DFT results

compound & space group & functional & result \\
\hline
intermetallic Pd$_{29}$Tl$_7$ & Pmm2, No. 25 & DFT (r2SCAN) & density ρ 12.86 g/cm³; E$_{compound}$ − E$_{competing}$ phases 28 meV atom⁻¹; crystal binding energy relative to isolated atoms 3.87 eV/atom; density of states at the Fermi energy 0.79 per eV per atom \\
Ca$_3$Al$_2$As$_2$P$_2$ & C2/c, No. 15 & hybrid DFT (HSE06) & theoretical band-gap energy 1.86 eV \\